Compound & Case & Method & Remark & Isotropic part of the ⁷⁷Se hyperfine interaction [MHz] & Uniaxial hyperfine parameter (A∥ − A$_{iso}$)/2 of selenium-77 [MHz] \\
\hline
diamond cubic Si & Ni$_{\mathrm{i}}$-Se$_{\mathrm{Si}}$ complex, charge +1, spin 1/2, about Cs symmetry, nucleus: Se with 1 Ni at 2.43 Å and 4 Si at 2.46 to 2.68 Å, part of the defect, 2.49 Å from the atom with the most spin & DD-PBE0 on HSE06 geometries & probably depends on the cell's size; the isotropic part lacks core polarization & 1676 & -5.61 \\
sapphire (Al$_{2}$O$_{3}$) & Se$_{\mathrm{O}}$, charge +1, spin 1/2, about C2 symmetry, nucleus: Se with 4 Al at 2.18 to 2.33 Å, part of the defect and with the most spin & HSE06 & this charge is never the stable one; the isotropic part lacks core polarization; in a test radical the isotropic part was over 25% off the all-electron value & 31.3 & 386 \\